| crystal | space group | theory | result |
|---|---|---|---|
| rhombohedral CsPbCo2Br8 | R-3, No. 148 | r2SCAN+U+rVV10 | mean atoms-in-molecules (AIM) basin volume for Cs 39.0 Å3; mean atoms-in-molecules (AIM) basin volume for Pb 22.8 Å3; mean atoms-in-molecules (AIM) basin volume for Co 13.9 Å3; mean atoms-in-molecules (AIM) basin volume for Br 37.2 Å3 |
| tetragonal Ag5BiF8 | I-4m2, No. 119 | DFT (r2SCAN) | mean atoms-in-molecules (AIM) basin volume for Ag 17.8 Å3; mean atoms-in-molecules (AIM) basin volume for Bi 15.5 Å3; mean atoms-in-molecules (AIM) basin volume for F 12.8 Å3 |
| monoclinic Sn4AsTe2S | P2/m, No. 10 | r2SCAN+rVV10 | mean atoms-in-molecules (AIM) basin volume for Sn 23.6 Å3; mean atoms-in-molecules (AIM) basin volume for As 27.4 Å3; mean atoms-in-molecules (AIM) basin volume for Te 35.2 Å3; mean atoms-in-molecules (AIM) basin volume for S 26.4 Å3 |
| orthorhombic Co2CuSnGe | Pmma, No. 51 | DFT (r2SCAN) | mean atoms-in-molecules (AIM) basin volume for Co 11.7 Å3; mean atoms-in-molecules (AIM) basin volume for Cu 12.5 Å3; mean atoms-in-molecules (AIM) basin volume for Sn 17.7 Å3; mean atoms-in-molecules (AIM) basin volume for Ge 15.8 Å3 |
| C16H11NO | P-1 | r2SCAN+rVV10 | mean atoms-in-molecules (AIM) basin volume for C 12.0 Å3; mean atoms-in-molecules (AIM) basin volume for H 6.0 Å3; mean atoms-in-molecules (AIM) basin volume for O 16.1 Å3; mean atoms-in-molecules (AIM) basin volume for N 14.7 Å3 |
| orthorhombic BaPdS2 | Cmcm, No. 63 | r2SCAN+rVV10 | mean atoms-in-molecules (AIM) basin volume for Ba 26.7 Å3; mean atoms-in-molecules (AIM) basin volume for Pd 20.7 Å3; mean atoms-in-molecules (AIM) basin volume for S 26.9 Å3 |
| tetragonal LaMgPd2Al | P4/nmm, No. 129 | DFT (r2SCAN) | mean atoms-in-molecules (AIM) basin volume for La 23.2 Å3; mean atoms-in-molecules (AIM) basin volume for Mg 7.9 Å3; mean atoms-in-molecules (AIM) basin volume for Pd 31.6 Å3; mean atoms-in-molecules (AIM) basin volume for Al 9.5 Å3 |
| Sb2S3 | P-1 | r2SCAN+rVV10 | mean atoms-in-molecules (AIM) basin volume for Sb 25.0 Å3; mean atoms-in-molecules (AIM) basin volume for S 30.0 Å3 |
| Ni(BF4)F | C2/c | r2SCAN+U | mean atoms-in-molecules (AIM) basin volume for Ni 9.0 Å3; mean atoms-in-molecules (AIM) basin volume for B 1.0 Å3; mean atoms-in-molecules (AIM) basin volume for F 14.2 Å3 |
| tetragonal MnInCl2F | P4/mmm, No. 123 | r2SCAN+U | mean atoms-in-molecules (AIM) basin volume for Mn 10.8 Å3; mean atoms-in-molecules (AIM) basin volume for In 27.9 Å3; mean atoms-in-molecules (AIM) basin volume for Cl 27.6 Å3; mean atoms-in-molecules (AIM) basin volume for F 15.3 Å3 |
| Mn2PdCuN | P4/mmm | DFT (r2SCAN) | mean atoms-in-molecules (AIM) basin volume for Mn 10.5 Å3; mean atoms-in-molecules (AIM) basin volume for Pd 19.9 Å3; mean atoms-in-molecules (AIM) basin volume for Cu 11.0 Å3; mean atoms-in-molecules (AIM) basin volume for N 9.3 Å3 |
| rhombohedral Ca4Mg3In | R-3m, No. 166 | DFT (r2SCAN) | mean atoms-in-molecules (AIM) basin volume for Ca 17.5 Å3; mean atoms-in-molecules (AIM) basin volume for Mg 39.6 Å3; mean atoms-in-molecules (AIM) basin volume for In 53.1 Å3 |
| tetragonal Ta4CuSi | I422, No. 97 | DFT (r2SCAN) | mean atoms-in-molecules (AIM) basin volume for Ta 16.2 Å3; mean atoms-in-molecules (AIM) basin volume for Cu 14.2 Å3; mean atoms-in-molecules (AIM) basin volume for Si 16.5 Å3 |
| tetragonal NaAg2F4 | I4_1/amd, No. 141 | DFT (r2SCAN) | mean atoms-in-molecules (AIM) basin volume for Na 8.8 Å3; mean atoms-in-molecules (AIM) basin volume for Ag 16.6 Å3; mean atoms-in-molecules (AIM) basin volume for F 14.9 Å3 |
| tetragonal Mg2Pd6Au | P4_2/mnm, No. 136 | DFT (r2SCAN) | mean atoms-in-molecules (AIM) basin volume for Mg 5.4 Å3; mean atoms-in-molecules (AIM) basin volume for Pd 18.0 Å3; mean atoms-in-molecules (AIM) basin volume for Au 20.4 Å3 |
| trigonal CsYSnBr6 | P312, No. 149 | r2SCAN+rVV10 | mean atoms-in-molecules (AIM) basin volume for Cs 40.6 Å3; mean atoms-in-molecules (AIM) basin volume for Y 14.9 Å3; mean atoms-in-molecules (AIM) basin volume for Sn 23.6 Å3; mean atoms-in-molecules (AIM) basin volume for Br 43.4 Å3 |
| tetragonal Sr2Mg4Sn3Ge | P-4m2, No. 115 | DFT (r2SCAN) | mean atoms-in-molecules (AIM) basin volume for Sr 22.1 Å3; mean atoms-in-molecules (AIM) basin volume for Mg 7.9 Å3; mean atoms-in-molecules (AIM) basin volume for Sn 52.0 Å3; mean atoms-in-molecules (AIM) basin volume for Ge 37.2 Å3 |
| triclinic C13H17NO2Se | P-1, No. 2 | r2SCAN+rVV10 | mean atoms-in-molecules (AIM) basin volume for C 9.3 Å3; mean atoms-in-molecules (AIM) basin volume for H 6.6 Å3; mean atoms-in-molecules (AIM) basin volume for O 15.5 Å3; mean atoms-in-molecules (AIM) basin volume for N 12.5 Å3; mean atoms-in-molecules (AIM) basin volume for Se 37.8 Å3 |
| rhombohedral SnAs2Se4 | R-3m, No. 166 | r2SCAN+rVV10 | mean atoms-in-molecules (AIM) basin volume for Sn 21.6 Å3; mean atoms-in-molecules (AIM) basin volume for As 18.3 Å3; mean atoms-in-molecules (AIM) basin volume for Se 27.4 Å3 |
| monoclinic Cs3Co2F9 | C2/c, No. 15 | r2SCAN+U | mean atoms-in-molecules (AIM) basin volume for Cs 33.6 Å3; mean atoms-in-molecules (AIM) basin volume for Co 7.5 Å3; mean atoms-in-molecules (AIM) basin volume for F 15.2 Å3 |
| Rb2OsBr5Cl | I4mm | r2SCAN+rVV10 | mean atoms-in-molecules (AIM) basin volume for Rb 27.6 Å3; mean atoms-in-molecules (AIM) basin volume for Os 15.1 Å3; mean atoms-in-molecules (AIM) basin volume for Br 34.5 Å3; mean atoms-in-molecules (AIM) basin volume for Cl 30.1 Å3 |
| cubic RhCuZnIn | F-43m, No. 216 | DFT (r2SCAN) | mean atoms-in-molecules (AIM) basin volume for Rh 18.3 Å3; mean atoms-in-molecules (AIM) basin volume for Cu 13.0 Å3; mean atoms-in-molecules (AIM) basin volume for Zn 12.4 Å3; mean atoms-in-molecules (AIM) basin volume for In 15.5 Å3 |
| orthorhombic YCoC2 | Amm2, No. 38 | DFT (r2SCAN) | mean atoms-in-molecules (AIM) basin volume for Y 13.3 Å3; mean atoms-in-molecules (AIM) basin volume for Co 12.7 Å3; mean atoms-in-molecules (AIM) basin volume for C 10.9 Å3 |
| tetragonal MgTi2FeIr2Al2 | P-4m2, No. 115 | DFT (r2SCAN) | mean atoms-in-molecules (AIM) basin volume for Mg 5.2 Å3; mean atoms-in-molecules (AIM) basin volume for Ti 9.8 Å3; mean atoms-in-molecules (AIM) basin volume for Fe 14.2 Å3; mean atoms-in-molecules (AIM) basin volume for Ir 30.6 Å3; mean atoms-in-molecules (AIM) basin volume for Al 7.4 Å3 |